Computed values

According to dielectric-dependent PBE0, amorphous B0.8La0.2O1.5 on a 4H-SiC substrate (remark: a learned potential made the glass) has a calculated insulator gap of 8.084 eV.